Calculated properties

compound; symmetry; case; theory; remark; result
kesterite Cu2MgSnS4; -; -; PBEsol; -; "length of lattice vector a 5.423 Å; lattice constant c 11.00 Å; volumetric mass density 4.090 g cm⁻³; mean NN distance 2.319 Å"
triclinic Cd6Se2TeS3; P1; -; PBEsol; -; calculated bandgap 0.60 eV
Li2TaNbO6; R3; -; TPSS; -; calculated bandgap 3.59 eV
rhombohedral potassium rubidium beryllium antimonide (K3RbBeSb2); R3m; -; SevenNet-l3i5+D3(BJ) (machine-learned potential); -; "stiffness matrix element C44 1.66 GPa; Poisson's ratio (Hill) 0.370; longitudinal wave velocity of the polycrystalline aggregate 2.650 km/s; polycrystalline shear wave velocity 1.203 km/s; elastic Debye temperature θD 117.6 K"
orthorhombic Y2TiNiCu2Al3; Amm2; -; r2SCAN; -; "volumetric mass density 5.237 g cm⁻³; mean NN distance 2.585 Å; length of lattice vector a 3.954 Å; unit cell dimension b 11.72 Å; lattice constant c 6.740 Å; Ti-site bond length averaged over the 11 nearest neighbours 2.890 Å"
cubic cobalt gallium germanide (CoGaGe); F-43m; -; r2SCAN; -; average volume per atom 14.5 A^3/atom
hexagonal Sc-Nb-Zr compound ScNb3Zr2; P-62m; -; r²SCAN+SOC; -; average DOS within approximately ±0.2 eV of the Fermi level 1.180 states/eV per atom
rhombohedral Pd-Mo compound Pd4Mo; R-3m; fixed Ta4Mo cell; r2SCAN; -; c-axis resistivity–mean free path product 24.59 10⁻¹⁶ Ω m²
tetragonal indium gallium phosphide (InGa2P3); I-4m2; ε_biax = +1.5% in the (001) plane; GFN1-xTB (tight binding); -; "energy relative to the unstrained structure 3.160 meV/atom; average in-plane stress (σxx + σyy)/2 (tensile > 0) 1.413 GPa"
monoclinic SnPbGe3Si3; Pm; -; PBEsol; -; bulk modulus K 62 GPa
NaLaTe2; R-3m; -; PET-MAD-S 1.6 (machine-learned potential); without LO-TO splitting; highest phonon wavenumber at q = 0 (without LO–TO splitting) 139 cm-1
tetragonal gallium aluminum antimonide (GaAlSb2); I-42d; -; PBEsol; -; bulk modulus K 53 GPa
orthorhombic zirconium vanadium chromium germanide (Zr2VCrGe2); Immm; -; SevenNet-0 (machine-learned potential); -; average volume per atom 16.7 A^3/atom
tetragonal barium mercury phosphide (Ba2HgP2); I4/mmm; -; SOGGA; -; bulk modulus K 29 GPa
MgYAlSn2; P3m1; -; r²SCAN+SOC; -; enthalpy of formation -0.41 eV per atom
cubic Ti6SiAs; Pm-3; -; LAK; -; average DOS within approximately ±0.2 eV of the Fermi level 1.416 states/eV per atom